ThOs2 (space group Fd-3m) by DFT (r2SCAN) -> reflectance at 450 nm 60 %, reflectance at 550 nm 54 %, reflectance at 633 nm 60 %, reflectance at 650 nm 63 %
La3Pd8Ag (space group R3m) by DFT (r2SCAN) -> reflectance at 450 nm 51 %, reflectance at 550 nm 51 %, reflectance at 633 nm 53 %, reflectance at 650 nm 54 %